First-principles data

magnesium metavanadate (C2/m) was studied in LDA (remark: doubtful: the cells may differ in a second way, such as a distortion that only some of them made, so their differences needn't come from the stated change), where its computed band gap equals 2.5 eV. ZrLiNO (Pmmn) (keeping the LiTiNO lattice) was studied in HSE (remark: doubtful: a control may not isolate what it is meant to, or may not be quite as described), where its computed band gap equals 1.9 eV. gold monosulfide (C2/m) (-0.75% (100) biaxial strain) was studied in LDA, where its computed band gap equals 0.6 eV. Within TPSS, Al3PAs2 (I-4m2) (-2% biaxial strain in the (001) plane) is found to have a computed band gap of 1.4 eV.